DFT results

Within r2SCAN+rVV10, the reaction GaI2* + F* → Ga vacancy + GaFI2(g) at a top Ga atom (originally bonded to 3 F and 2 O) on fluorinated β-Ga₂O₃(010) with 11.6 F/nm² (1.37 nm^2 surface supercell) (remark: not checked against measurements; a state may be metastable; the surface is metastable, as it has a lower form) is found to have an energy change on desorption of the etch product of 4.05 eV.